First-principles data

Within PBE, a neutral O vacancy (site 4 of 6) in HfZr3O8 (space group Pmm2) (24-atom cell, from the pure elements) is found to have a formation energy E_f of 5.78 eV. Within PET-MAD-S 1.6+D3(BJ) (machine-learned potential), a Sn_i^{×} center in orthorhombic ordered SnS1.5Se0.5 (space group Ima2, no. 46) (24-atom cell, from the pure elements) is found to have a formation energy E_f of 0.73 eV. A Ni_i^{×} center in tetragonal LaNiSi (space group I41md, no. 109) (30-atom cell, from the pure elements) was studied in r²SCAN (remark: doubtful: it includes the strain energy of another functional's geometry), where its formation energy E_f equals 0.36 eV. Within PBEsol, a Mg_Al^{×} center in T2-MgAl2C2 (30-atom cell, from the pure elements) is found to have a formation energy E_f of 2.10 eV. Within PBEsol, a Rh_As^{×} center in α-Rh2As (24-atom cell, As-rich) is found to have a formation energy E_f of 4.71 eV. A neutral N vacancy (site 8 of 8) in GeSi5N8 (space group Pm) (28-atom cell, from the pure elements) was studied in r²SCAN (remark: doubtful: it includes the strain energy of another functional's geometry), where its formation energy E_f equals 6.21 eV. Within r²SCAN, a neutral Mg-on-Na antisite in NaMgBO3 (space group C2/c) (36-atom cell, from the pure elements) is found to have a formation energy E_f of 2.81 eV. Within PBE, a neutral Li vacancy (next to 4 Ag and 4 Li) in Li2AgAl (space group F-43m) (32-atom cell, from the pure elements) (remark: doubtful: it includes the strain energy of another functional's geometry) is found to have a formation energy E_f of 1.21 eV. Within r2SCAN+D3(BJ), a neutral B interstitial in Ta2Se (space group P4/nmm) (24-atom cell, Ta-rich) is found to have a formation energy E_f of 1.00 eV. Within LDA, a v_Si^{×} center (site 2 of 3) in monoclinic ordered TiSi0.75Ge0.25 (space group P2/m, no. 10) (32-atom cell, from the pure elements) (remark: doubtful: it includes the strain energy of another functional's geometry) is found to have a formation energy E_f of 2.58 eV. Within r²SCAN, an Al_As^{×} center in cubic ordered AlSb0.25As0.75 (space group P-43m, no. 215) (32-atom cell, from the pure elements) (remark: doubtful: it includes the strain energy of another functional's geometry) is found to have a formation energy E_f of 3.49 eV. A v_Zr^{×} center in tetragonal ordered Hf0.5Zr0.5O2 (space group I41/a, no. 88) (24-atom cell, from the pure elements) was studied in revPBE (remark: doubtful: it includes the strain energy of another functional's geometry), where its formation energy E_f equals 15.49 eV. A v_Cu^{×} center in trigonal Al2Cu (space group P-3m1, no. 164) (27-atom cell, Al-rich) was studied in PBEsol (remark: doubtful), where its formation energy E_f equals 0.57 eV. Within PBE, a neutral In-on-Ga antisite (site 2 of 4) in InGa4P3As2 (space group Cm) (30-atom cell, from the pure elements) (remark: doubtful) is found to have a formation energy E_f of 0.30 eV. A Va_V^{×} center in tetragonal V2AlO4 (space group I41/amd, no. 141) (28-atom cell, from the pure elements) was studied in r²SCAN (remark: doubtful: it includes the strain energy of another functional's geometry), where its formation energy E_f equals 2.86 eV. Within PBE, a Ge_i^{×} center in triclinic ScInSiGeO7 (space group P1, no. 1) (33-atom cell, from the pure elements) (remark: doubtful: it includes the strain energy of another functional's geometry) is found to have a formation energy E_f of 4.02 eV.